Calculated properties

Compound	Symmetry	System	Theory	Result
BaMgAg2In2	C2/m	Sr substituting for Ba, 1 in 4	PBEsol	substitutional energy 0.1 eV
Se2 Te3 Y6	C2/m, No. 12	P substitutional on Se, site fraction 1/6	optPBE-vdW	electronic density of states near the Fermi level (within about 0.4 eV) 0.637 states/eV per atom
BaAl2S4	P4/nbm	-	r²SCAN	ΔHf -1.8 eV atom⁻¹
Al6 Ga10 P1 S2 Se13	P3m1, No. 156	dopants far apart	rVV10	E_int of the pair (< 0 for attraction) -0.207 eV
beryllium diphosphide (001) surface	P4_12_12, No. 92	4.2 Å thick layer	r²SCAN	surface energy 0.8 J/m2
titanium rhodium silicide (Ti2Rh5Si)	Pbam, No. 55	Ta substitutional on Ti, x_Ta = 12.5%	PBEsol	electronic density of states near the Fermi level (within about 0.4 eV) 0.376 states/eV per atom
titanium ruthenium boride (Ti2RuB2)	P4/mbm, No. 127	-	HISS	calculated E_gap 0.0 eV
Y5PdTe4	-	(110) film, about 13 Å thick (on the ordered crystal's own axes), with Se for the outermost Te	SG4	work function φ 3.0 eV